Calculated properties

MACE-MPA-0 (machine-learned potential) gives VSbO5 (space group Amm2) (+4.5% shear strain between [001] and [010]) an energy relative to the unstrained cell of 0.779 meV/atom and a shear stress of 0.380 GPa.

r²SCAN gives monoclinic Si4GeSn3 (space group Cm, No. 8) (-2% axial strain in the [100] direction) a longest distance from Si to its first shell of neighbours of 2.597 Å and a mean transverse strain of 0.436 %.

GGA-PBEsol gives orthorhombic Fe2Co3PtNi2 (space group Pmmm, No. 47) (-2% equibiaxial strain in (001)) a longest distance from Ni to its first shell of neighbours of 2.555 Å and a strain normal to the (001) plane of 2.462 %.

MACE-MPA-0 (machine-learned potential) gives orthorhombic AlIn3N4 (space group Pmm2, No. 25) (remark: doubtful: it includes the strain energy of another functional's geometry) a formation energy of 0.1 eV/atom.

DFT-LDA gives β-GeTe a calculated band gap of 0.2 eV. In experiments on GeTe (R3m), the optical gap is 0.5 eV.

GGA-PBE predicts that hexagonal MoSiC2 (space group P63mc, No. 186) (+1% equibiaxial strain in (0001)) has a strain normal to the (0001) plane of -0.539 %.

r²SCAN predicts that ScCu2InO4 (space group P-3m1) has a hole mass (harmonic mean over directions) of 2.712 m_e, a shear modulus (Hill average) of 44.38 GPa, a Young's modulus (Hill average) of 120.8 GPa, an elastic constant C11 of 206.0 GPa and an elastic constant C12 of 77.17 GPa.

HSEsol gives phenacite-type Ge3N4 (-4.5% equibiaxial strain in (0001)) a calculated band gap of 3.9 eV.